Task: estimate the RPBE result for interstitial F at the coincidence interface of Al-terminated θ-CuAl2(001) with Ti(0001) (solute coverage 1 atom per 1.08 nm², 3:15 coincidence cell, 15° rotation, Ti strained 0.1% and -3.6%) (remark: the same calculation in r2SCAN missed its lab check; an idealized interface, with no sites tried inside the Ti; the partner has distorted; may depend strongly on the coverage; the interface was relaxed in a higher electronic state; the conductor would break within itself first; the fracture surfaces are metastable).
Answer: Rice-Wang change in the work of separation per solute atom (negative if embrittling) (solute on the CuAl2 fracture surface) -1.09 eV

Q: What does RPBE give for Fe segregated at the Σ3 (112)[1-10] symmetric tilt grain boundary in fcc Cu (solute coverage of one atom per 0.63 nm²) (remark: only its sign in r2SCAN was checked against measurements)?
A: The Rice-Wang change in the work of separation per solute atom (negative if embrittling) (solute at its most stable site on either fracture surface) is -0.02 eV.

Q: What does PBEsol give for Ge at the coincidence interface of Rh(111) with N-terminated TiN(111) (one solute atom per 1.00 nm², matched at 16:13 surface cells, rotated by 13.9°, TiN strained by -0.4% and -0.4%) (remark: the same calculation in r2SCAN missed its lab check; an idealized interface, with no sites tried inside the TiN)?
A: The Rice-Wang change in the work of separation per solute atom (negative if embrittling) (solute on the Rh fracture surface) is -0.90 eV.

Task: estimate the r2SCAN result for Zr segregated at the Σ3 (112)[1-10] symmetric tilt grain boundary in fcc Al (solute coverage of one atom per 0.78 nm²) (remark: only its sign was checked against measurements; may depend on the cell's size).
Answer: Rice-Wang change in the work of separation per solute atom (negative if embrittling) (solute at its most stable site on either fracture surface) 0.69 eV and change in the work of separation per area (solute at its most stable site on either fracture surface) 0.14 J/m²

Task: estimate the RPBE result for Sn at the coincidence interface of Mo(110) with Ta-terminated WC-type TaN(0001) (one solute atom per 1.05 nm², matched at 15:14 surface cells, rotated by 0.4°, TaN strained by 1.4% and -0.7%) (remark: the same calculation in r2SCAN missed its lab check; an idealized interface, with no sites tried inside the TaN).
Answer: Rice-Wang change in the work of separation per solute atom (negative if embrittling) (solute on the Mo fracture surface) -1.96 eV

Task: estimate the r2SCAN result for vanadium at the [1-10] tilt Σ3 (111) symmetric coincidence-site-lattice grain boundary in BCC Mo (solute coverage of one atom per 0.69 nm²) (remark: only its sign was checked against measurements).
Answer: Rice-Wang change in the work of separation per solute atom (negative if embrittling) (solute at its most stable site on either fracture surface) 0.02 eV and change in the work of separation per area (solute at its most stable site on either fracture surface) 0.00 J/m²

Q: What does PBEsol give for Ti segregated at the Σ3 (112)[1-10] symmetric tilt grain boundary in fcc Ir (solute coverage of one atom per 0.72 nm²) (remark: only its sign in r2SCAN was checked against measurements)?
A: The Rice-Wang change in the work of separation per solute atom (negative if embrittling) (solute at its most stable site on either fracture surface) is -0.35 eV.

Q: What does PBEsol give for Ta at the coincidence interface of Ir(111) with Ta-terminated WC-type TaN(0001) (one solute per 1.02 nm² of interface, lattice-matched at 16:13 surface cells with a 13.9° twist, mismatch strain of 2.7% and 2.7% taken up by TaN) (remark: the same calculation in r2SCAN missed its lab check; an idealized interface, with no sites tried inside the TaN; the conductor would break within itself first)?
A: The Rice-Wang change in the work of separation per solute atom (negative if embrittling) (solute on the TaN fracture surface) is 3.49 eV.